Simulation summary

CHCCHCHCHO* + O* → CHCCHCHCO* + OH* step on the (111) surface of Pt by RPBE//rev-vdW-DF2 (remark: not checked against measurements) -> energy change of the surface reaction, each species adsorbed on its own -0.92 eV
hydroxylated monoclinic ZrO2(001) surface bearing 7.5 bridging OH per nm², reaction O-Zr(NMe2)3* + H2O → O-Zr(NMe2)2(OH)* + HNMe2 (co-reactant's ligand exchange; following O-H* + Zr(NMe2)4 → O-Zr(NMe2)3* + HNMe2; the grafted Zr is bonded to two O and one OH of the surface), cell area 1.07 nm² by HSE06-D3(BJ)//r2SCAN+rVV10 -> lowest unoccupied orbital energy of the slab on the vacuum scale after the step, once any gaseous product has left -1.72 eV
one additional Ir atom in a densified amorphous SiO2 network, midgap Fermi level by HSE06 on r2SCAN geometries (remark: not checked against measurements; the glass is a bond-switching model) -> lowest-energy charge state 0.00 e
4H-SiC, carbon–carbon defect pair (C_{Si}–C_{Si}), lowest formation energy configuration for each q by HSE06 (remark: the pair may not be bound; not checked against measurements) -> relaxation volume of the defect with charge 0 -19.9 Å^3, rate of change of formation energy with (001) in-plane biaxial tensile strain at charge 0 528 meV/%, minimum ∂E_form/∂ε over orientations, uniaxial tension along [100] with lateral relaxation, charge state 0 202 meV/%, highest slope of formation energy vs. tensile strain among defect orientations, uniaxial stress along [100], charge 0 221 meV/%
V_O + 2 F near the a-HfO2/a-InGaZnO4 interface, at a depth of 2.0 Å in amorphous InGaZnO4 from interface 2 by HISS (remark: one site in one model; shallow levels aren't counted; the defect moves or rebonds away from this site) -> equilibrium trap charge state with EF at Ev of a-InGaZnO4 2 e, q at EF = E_CBM of amorphous InGaZnO4 0.00 e
decomposition of surface-bound SiH3Cl to surface-bound SiH2Cl and H on Si-terminated CoSi2(111) bearing an EtCp precoverage of 3.4 per nm², supercell area of 1.49 nm² by optB88-vdW//rev-vdW-DF2 (remark: the same calculation in rev-vdW-DF2 missed its lab check on clean surfaces' barriers; the layer has a lower arrangement that the search missed; DFT didn't follow the whole path) -> transition-state energy relative to the adsorbed reactant 1.47 eV, transition-state energy referenced to the vapor-phase reactant 1.02 eV
IrAl in Pm-3m, platinum-on-aluminum substitution (Pt_{Al}) by PBEsol on r2SCAN geometries (remark: not checked against measurements; may not be converged with the cell's size) -> Pt impurity formation energy, referenced to bulk Pt and bulk Al 2.54 eV
the gas-phase abstraction Mo((CH3)3CN)2Cl2 + CH3 → Mo((CH3)3CN)2Cl + CH3Cl by transition-state theory with Eckart tunneling on PW6B95-D3(BJ)//ωB97X-D3(BJ) (remark: not checked against measurements) -> log10 k at 100 °C (high-pressure limit, k in cm³ molecule⁻¹ s⁻¹) -23.1, log10 k at 200 °C (high-pressure limit, k in cm³ molecule⁻¹ s⁻¹) -21.0, log10 k at 300 °C (high-pressure limit, k in cm³ molecule⁻¹ s⁻¹) -19.6, log10 k at 400 °C (high-pressure limit, k in cm³ molecule⁻¹ s⁻¹) -18.5
amorphous InZnO_x (In/Zn = 1/3), O atom (bonded to 3 In and 1 Zn; 3.53 Å from the defect) at an O vacancy holding two H (charge +2; as one H on metal and a hydroxyl; the missing O was bonded to 3 In and 1 Zn; nearest metals Zn at 1.7 Å, In at 2.0 Å, In at 2.6 Å, In at 3.0 Å and In at 3.6 Å) by LAK on r2SCAN geometries (remark: such values missed their lab check; a learned potential made the glass) -> ¹⁷O quadrupole coupling C_Q (eQV_zz/h) -1.64 MHz
reaction of adsorbed Al(CH3)3 with adsorbed MoF6 to form adsorbed Al(CH3)3F and MoF5 on Mo(111) by RPBE//rev-vdW-DF2 (remark: the path may rise further; a lower minimum lies just before the saddle; only an estimate, as no saddle converged; further bonds break past the saddle) -> energy barrier measured from the isolated adsorbed reactants 0.38 eV
amorphous 2:1:1 indium-gallium-zinc oxide, O atom (neighbours Ga at 1.84 Å (which has 4 O), Ga at 1.92 Å (5 O), In at 2.09 Å (3 O); 3.46 Å from the defect) at an O vacancy holding one H (charge 0; as H on metal; the missing O was bonded to 2 In and 1 Ga; nearest metals In at 1.7 Å, Ga at 2.0 Å, In at 2.2 Å, Zn at 3.8 Å and In at 3.9 Å) by HSE06 on r2SCAN geometries (remark: not checked against measurements; a learned potential made the glass; it may ionize in a larger cell; this form is never the stable one in HSE06) -> ¹⁷O isotropic hyperfine coupling constant -38.9 MHz, smallest-magnitude principal value of the ¹⁷O hyperfine tensor -29.3 MHz, ¹⁷O hyperfine principal value (intermediate in magnitude) -29.4 MHz, largest-magnitude principal value of the ¹⁷O hyperfine tensor -58.1 MHz
wurtzite GaN in P63mc, iron–phosphorus defect pair (Fe_{Ga}–P_{N}), Cs-symmetric defect, net charge -1 by r2SCAN -> average P–Ga bond length over 3 bonds to the defect P 2.197 Å, net μ_spin 4 μB
Ni3Si in Pm-3m, argon interstitial (Ar_{i}), Ar replaces Si, displaced Si sits on a Ni site, displaced Ni goes off-lattice (lowest-energy site), 11 Ni/1 Si neighbours by r2SCAN -> Ar Bader charge -0.19 e, volume of the Ar atom's Bader basin 12.9 Å^3
orthorhombic Hf0.5Zr0.5O2 between TiN(111) electrodes, Ti atom (bonded to 2 O at 1.97 to 2.21 Å, 3 N at 1.99 to 2.10 Å and 1 F at 2.22 Å; bonded to the added F; in the electrode's outer plane that the polarization points towards) at interstitial F (1.1 Å outside the electrode's outer plane that the polarization points towards) in a stack by r2SCAN (remark: one small model of the interface; the stack's own moments are left out) -> ground-state Bader charge of Ti 1.78 e
TiN(001)/monoclinic HfO2(010)/TiN(001) capacitor, O atom (bonded to 1 Si at 1.68 Å and 2 Hf at 2.15 to 2.31 Å; bonded to the added Si; 2.1 Å into the monoclinic HfO2(010) from the electrode's outer plane) at Si on Ti's site (0.5 Å outside the electrode's outer plane) in a stack by PBEsol ΔSCF on r2SCAN geometries (remark: atoms' shifts narrowly missed their lab check; one small model of the interface; the stack has a lower, rebuilt form) -> O 1s core-level shift (CLS) referenced to the same atom in the defect-free cell 1.00 eV, O 1s binding-energy shift excluding final-state screening, vs. the same atom with no defect 0.51 eV, final-state term of ΔEB(O 1s) relative to the same atom in the defect-free model 0.49 eV
Si2Cl6 adsorbed on Ni/Si-terminated NiSi(111) precovered with 0.6 iPr-dad per nm², 1.54 nm² cell, iPr-dad: 1,4-diisopropyl-1,4-diazabutadiene by optB88-vdW//rev-vdW-DF2 (remark: the same calculation in rev-vdW-DF2 missed its lab check on clean surfaces; the clean surface's cell may differ in width) -> shift in adsorption energy vs. the clean surface (positive if weaker) -0.17 eV
amorphous InGaO_x (In/Ga = 2/1), H atom (neighbours In at 1.83 Å (which has 5 O), In at 1.98 Å (5 O); nearest O at 2.42 and 2.55 Å) at interstitial H (charge -1; as H on metal; nearest metals In at 1.8 Å, In at 2.0 Å, In at 3.0 Å, In at 3.4 Å and Ga at 3.5 Å) by r2SCAN (remark: such values missed their lab check, which had only other elements; a learned potential made the glass; usually not the lowest form at this charge; includes a lasting rearrangement of the glass) -> ²H quadrupolar coupling constant (C_Q) 0.057 MHz, quadrupole asymmetry parameter η 0.31
OH- and H-passivated Ge(100)-2×1 (one of each per dimer, OH lining one side of the row and H the other), I atom (in HISi; bonded to Si) of reacted SiH2I2 (split into H3IO2Si (with H2O2 from the slab, with no bond to the surface), H (on Ge) and I (on Ge)), areal coverage of 0.78 per square nanometer by r2SCAN on r2SCAN+rVV10 geometries (remark: other products may be lower) -> ground-state Bader charge of I -0.62 e, atoms-in-molecules (AIM) charge on I with the core vacancy present and its charge counted 0.12 e, core-hole-induced increase in the adsorbate's Bader electron count (overestimates CT) 0.19
amorphous InZnO_x (In/Zn = 5/1), O atom (bonded to 3 In and 1 Zn; 3.32 Å from the defect) at an O vacancy (charge 0; the missing O was bonded to 4 In; nearest metals In at 1.9 Å, In at 1.9 Å, In at 2.3 Å, In at 2.4 Å and In at 3.8 Å) by LAK on r2SCAN geometries (remark: such values missed their lab check; a learned potential made the glass; it may ionize in a larger cell) -> ¹⁷O quadrupole coupling C_Q (eQV_zz/h) -2.92 MHz
Al2O3(1-102) (α phase, clean surface), ordered monolayer of the thiol C10H5F17S (R-SH → RS* + H*, R = 1H,1H,2H,2H-perfluorodecyl, H* on a surface anion), coverage 2.74 molecules nm⁻², 2 per surface cell by r2SCAN+rVV10 on rev-vdW-DF2 geometries (remark: not checked against measurements) -> monolayer formation energy per molecule from the uncoated substrate and the vapor (negative values favorable) -2.46 eV
on Ir(111), the step Ir(cyclo-CCHCHCHCH)(a) → Ir(a) + cyclo-CCHCHCHCH(a) by harmonic transition-state theory on RPBE//rev-vdW-DF2 (remark: an adsorbate's ring lies on the surface, and has nearly left its metal) -> log10(kf/s⁻¹) at 200 °C 4.5, log10(kf/s⁻¹) at 300 °C 6.0, log10(kf/s⁻¹) at 400 °C 7.1
TiO2 in the rutile structure with Sb on 1 of the Ti sites and N on 1 of the O sites in 16 formula units, lowest-energy supercell configuration found, free of stress, orthorhombic Fmm2, axes of the undistorted rutile cell, a ≤ b by r2SCAN+rVV10 (remark: this method missed its lab check; functionals disagree on whether it's polar; the cell is polar, so this may be a frozen ferroelectric's response; undoped rutile TiO2 comes out much too soft) -> soft-mode wavenumber along a 60 cm⁻¹, soft-mode frequency along the b axis 60 cm⁻¹, c-axis soft-mode frequency 35 cm⁻¹, fraction of the a-axis ionic permittivity due to the soft mode 0.14, soft-mode fraction of the ionic dielectric constant along b 0.14, fractional soft-mode contribution to ε_ion along c 0.77
the intermediate in the aqueous oxidation of the Si-H bond of SiH(GeH3)2-H (a cluster model of SiGe) by H2O2 with NH3, 3 further explicit waters, etchant at 1 mol/L, its parts already together, multistep oxidation; at this point: adduct by B3LYP-D4/C-PCM -> Si–H distance to the leaving group 1.492 Å, d(Si–O) of the new bond 1.890 Å, angle subtended at the central atom by the added group and the leaving group 91 degrees
one cadmium atom on an unsupported InSe monolayer with one selenium vacancy on the upper side by RPBE on r2SCAN+rVV10 geometries (remark: the same calculation in r2SCAN+rVV10 missed its lab check; a lower state that displaces an atom of the sheet isn't counted) -> depth of the deepest binding site below the free-atom energy (positive if bound) -0.08 eV, relative energy of the deepest site (zero: adatom on pristine sheet) -0.10 eV
diamond cubic Si in Fd-3m, Zn on Si's site next to Zn on Si's site, net spin 1 μB at charge -1 and 0 μB at charge -2 by DD-r2SCAN (remark: such values missed their lab check) -> E(q = -1, Req of q = -2) − E(q = -1, Req of q = -1) 0.04 eV, Huang–Rhys factor for lattice relaxation after the charge-state change -2 → -1, evaluated in charge state -1 1.8, ħΩ (charge -1, -1/-2 configuration coordinate) 21 meV, E(q = -2, Req of q = -1) − E(q = -2, Req of q = -2) 0.05 eV, Huang–Rhys factor for lattice relaxation after the charge-state change -1 → -2, evaluated in charge state -2 2.2, ħΩ (charge -2, -1/-2 configuration coordinate) 23 meV
Mg3CdTe4 in P-43m, Ge on Mg's site, an ordered alloy by DD-RSH-CAM -> nearest-neighbor Ge-Te distance (charge state +2) 2.61 Å, off-center displacement of Ge (charge state +2) 0.02 Å, nearest-neighbor Ge-Te distance (charge state 0) 2.89 Å, off-center displacement of Ge (charge state 0) 0.01 Å, nearest-neighbor Ge-Te distance (charge state -1) 2.87 Å, off-center displacement of Ge (charge state -1) 1.31 Å
polar orthorhombic (Pca21) Hf0.5Zr0.5O2 with Sc on 9.38% of the cation sites and V on 9.38% of the cation sites, stress-free, one quasi-random Hf13Zr13Sc3V3O64 cell, single domain, axis 1 the long one and 3 along the polarization as counted from fluorite by LDA (remark: not checked against measurements) -> elastic modulus C44 78 GPa, elastic modulus C55 42 GPa, elastic modulus C66 100 GPa
otherwise H-terminated Ge(001)-(2×1), reaction Ge2H6(g) → GeH3* + GeH3* (dissociative adsorption; GeH3 goes to the Ge atom and GeH3 to the Sn atom) at neighbouring atoms of two dimers in one row (bare Ge and bare Sn), 2.56 nm² supercell by HSE06-D3(BJ)//r2SCAN+rVV10 (remark: not checked against measurements) -> ΔE_ads before reaction (negative if bound) -0.72 eV, reaction energy relative to the separated reactants -2.28 eV
amorphous InZnO_x (In/Zn = 1/5), Zn atom (bonded to 5 O; 3.95 Å from the defect) at an O vacancy holding one H (charge -1; as H on metal; the missing O was bonded to 1 In and 3 Zn; nearest metals Zn at 1.9 Å, Zn at 2.0 Å, Zn at 2.1 Å, In at 2.6 Å and Zn at 3.1 Å) by r2SCAN (remark: such values missed their lab check; a learned potential made the glass; metals trap two of the electrons, and in HSE06 such forms are almost never as stable as charge +1) -> C_Q (e²qQ/h) of ⁶⁷Zn 18.9 MHz, quadrupole asymmetry parameter η 0.70
the second transition state in the aqueous oxidation of the Si-Ge bond of Si(GeH3)(OH)F-GeH3 (a cluster model of SiGe) by HO2⁻, 3 further explicit waters, etchant at 1 mol/L, multistep oxidation; at this point: Si-Ge breaks by B3LYP-D4/C-PCM -> Si–Ge distance to the leaving group 3.343 Å, absolute value of the imaginary frequency 47 cm⁻¹
aqueous cleavage of the Ge-Si bond of GeH2-Si on an edge of a ten-atom cage cut from silicon and capped with H, as on a (100) face, with Si elsewhere (a cluster model of SiGe) by water, in neat water with 3 additional explicit waters, direct route without adduct formation by ωB97M-V/C-PCM//B3LYP-D4 (remark: this method missed its lab check) -> ΔG of the reactant complex vs. separated reactants (25 °C) 27.6 kJ/mol, Gibbs free energy of the intermediate (bond cleaved, new group on the central atom) relative to the separated reactants at 25 °C 174.3 kJ/mol, ΔG(separated reactants → product complex) at 25 °C 55.9 kJ/mol
amorphous-phase In2O3, In atom (bonded to 6 O; 3.41 Å from the defect) at an O vacancy (charge 0; the missing O was bonded to 4 In; nearest metals In at 2.0 Å, In at 2.1 Å, In at 2.3 Å, In at 2.8 Å and In at 3.4 Å) by r2SCAN (remark: not checked against measurements; a learned potential made the glass; the structure isn't a minimum in HSE06; it may ionize in a larger cell; with the core hole its sign may differ) -> In 1s BE shift (initial state only) vs. mean In BE of the defect-free film 0.04 eV, initial-state In 1s core-level shift (CLS) from the same atom's binding energy in the pristine structure 0.23 eV